compound; symmetry; theory; result
tetragonal Mg₂RhPt₉; #123; r2SCAN; energy of formation -0.43 eV per atom
tetragonal BaNiPdAs₂; #119; r2SCAN; "quadrupole coupling size (Ni) 1.48 MHz; highest NQR line (Ni) 0.738 MHz; field gradient Vzz (As) 4.81 ×10²¹ V/m²; field gradient's asymmetry (As) 0.81; quadrupole coupling size (As) 36.2 MHz; highest NQR line (As) 20.0 MHz"